Simulation summary

| crystal | symmetry | case | theory | result |
|---|---|---|---|---|
| NaTl-type LiZn | - | Ga-on-Zn substitution (GaZn), 1 out of 16 | GGA-PBE | lattice constant a 6.170 Å; mean distance from the doped site to its 8 nearest neighbours 2.682 Å; change in volume per atom 0.298 % |
| TiTaC2 | R-3m | V substituting for Ti, 1 in 7 | GGA-PBEsol | lattice constant a 3.090 Å; lattice constant c 15.07 Å; mean distance from the doped site to its 6 nearest neighbours 2.147 Å; change in volume per atom -0.743 % |
| Cd4ZnS3Se2 | Cm | - | r²SCAN | lattice constant a 7.169 Å; lattice constant b 20.97 Å; lattice constant c 4.136 Å; density 5.030 g/cm³; mean distance to the nearest neighbour 2.489 Å; mean distance from Cd to its 4 nearest neighbours 2.595 Å |
| C40 NbSi2 | - | Ta-on-Nb substitution (TaNb), 16.7% Ta doping | r²SCAN | lattice constant a 4.792 Å; lattice constant c 6.572 Å; mean distance from the doped site to its 10 nearest neighbours 2.705 Å; change in volume per atom -0.123 % |
| Sn3GeO8 | Immm | - | GGA-PBEsol | lattice constant a 6.263 Å; lattice constant b 6.631 Å; lattice constant c 6.645 Å |
| Si4C3Ge | I-42m | - | GGA-PBE | lattice constant a 4.695 Å; lattice constant c 9.257 Å |
| InGaAlP3 | C2 | Si substituting for Ga (site 1 of 2), 1 in 6 | GGA-PBEsol | lattice constant a 5.610 Å; lattice constant b 16.60 Å; lattice constant c 5.608 Å; mean distance from the doped site to its 4 nearest neighbours 2.287 Å; change in volume per atom -0.478 % |
| W2SSe3 | P3m1 | Cl substituting for Se (site 1 of 3), 1 in 12 | PBE+D3(BJ) | lattice constant a 3.229 Å; lattice constant c 12.60 Å; mean distance from the doped site to its 3 nearest neighbours 2.483 Å; change in volume per atom -1.322 % |
| Zr2CSi | Pmc21 | - | GGA-PBEsol | lattice constant a 3.391 Å; lattice constant b 5.028 Å; lattice constant c 6.720 Å |
| MnCoSb4 | P2/m | Cu-on-Co substitution (CuCo), 1 out of 4 | GGA-PBE | lattice constant a 5.736 Å; lattice constant b 3.434 Å; lattice constant c 6.576 Å; mean distance from the doped site to its 6 nearest neighbours 2.674 Å; change in volume per atom 1.345 % |
| Mo2S3Te | P3m1 | - | r2SCAN+rVV10 | lattice constant a 3.260 Å; lattice constant c 12.84 Å |
| Ge7Si | Amm2 | P-on-Si substitution (PSi), 1 out of 4 | GGA-PBEsol | lattice constant a 4.051 Å; lattice constant b 7.978 Å; lattice constant c 11.21 Å; mean distance from the doped site to its 4 nearest neighbours 2.432 Å; change in volume per atom 0.405 % |
| In4TeSe2S | P3m1 | - | PBE+D3(BJ) | lattice constant a 4.066 Å; lattice constant c 16.60 Å |
| Sb2Se2Te | R-3m | Si substituting for Sb, 1 in 14 | PBE+D3(BJ) | lattice constant a 4.082 Å; lattice constant c 28.61 Å; mean distance from the doped site to its 6 nearest neighbours 2.771 Å; change in volume per atom -1.267 % |
| SnGe13Si2 | P3m1 | In-on-Ge substitution (InGe) (site 8 of 13), 1 out of 39 | GGA-PBE | lattice constant a 4.072 Å; lattice constant c 27.05 Å; mean distance from the doped site to its 4 nearest neighbours 2.687 Å; change in volume per atom 0.761 % |
| SnPbGe2Se4 | Pm | Cl-on-Se substitution (ClSe) (site 4 of 4), (001) biaxial strain ε∥ = +2.25% (ordered-cell indexing), 12.5% Cl | rVV10 | lattice constant a 4.625 Å; lattice constant b 4.242 Å; lattice constant c 11.34 Å; mean distance from the doped site to its 3 nearest neighbours 2.857 Å; change in volume per atom -1.405 % |